DFT results

At the PBEsol level, CoIr₂Ru₂ [No. 160] shows a lowest optical phonon frequency at Γ (imaginary shown as negative) of 81.25 1/cm.

At the PBEsol level, CuPt₃Sc₃Ge₂ [No. 189] shows a lowest optical phonon frequency at Γ (imaginary shown as negative) of 52.53 1/cm.

At the MACE-MPA-0 (machine-learned potential) level, ScPbIO6 [P312] shows a lowest optical phonon frequency at Γ (imaginary shown as negative) of 66.65 1/cm.

According to PET-OMAD-S (machine-learned potential), RuCaBN [No. 129] has a lowest optical phonon frequency at Γ (imaginary shown as negative) of 132.1 1/cm.

According to PBEsol, ZnCd₄SeTe₄ [No. 8] has a lowest optical phonon frequency at Γ (imaginary shown as negative) of 31.77 1/cm.

At the PBEsol level, Al₄CuIr₂ [No. 166] shows a lowest optical phonon frequency at Γ (imaginary shown as negative) of 70.82 1/cm.

At the SevenNet-0 (machine-learned potential) level, Ga₆Ni₅ [No. 71] shows a lowest optical phonon frequency at Γ (imaginary shown as negative) of 60.43 1/cm.

At the r2SCAN level, HgCaBr₂ [No. 166] shows a lowest optical phonon frequency at Γ (imaginary shown as negative) of 15.82 1/cm.

According to PBEsol, Pt₆Y₂Si [No. 166] has a lowest optical phonon frequency at Γ (imaginary shown as negative) of 55.78 1/cm.

At the PBEsol level, AlInSrGe₂ [No. 156] shows a lowest optical phonon frequency at Γ (imaginary shown as negative) of 61.21 1/cm.

According to EAM (force field), Al₆Ag₅ [No. 12] has a lowest optical phonon frequency at Γ (imaginary shown as negative) of 50.59 1/cm.

According to PET-MAD-S 1.6 (machine-learned potential), Ir₄Sc₅Mg [No. 123] has a lowest optical phonon frequency at Γ (imaginary shown as negative) of 43.48 1/cm.